DFT results

| compound | theory | valence band discontinuity ΔEv (positive if higher in the film) [eV] | conduction band discontinuity ΔEc (positive if higher in the film) [eV] |
|---|---|---|---|
| Pnma PbBr2(001) on P4mm BaTiO3(100) | r²SCAN+rVV10 with HSE06 band edges | 0.650 | 0.878 |
| Ca₄Bi₂O(001)/Bi₂Al₄O₉(100) junction, fit 2 | r²SCAN+rVV10 with HSE06 band edges | 3.54 | 0.601 |
| Rb₂TeCl₆(110)/InP(110) junction | r²SCAN+rVV10 with HSE06 band edges | -1.82 | -0.127 |
| R-3 TiNb3O6(11-20) on P-3m1 La2O3(0001) | r²SCAN+rVV10 with HSE06 band edges | 2.43 | -1.50 |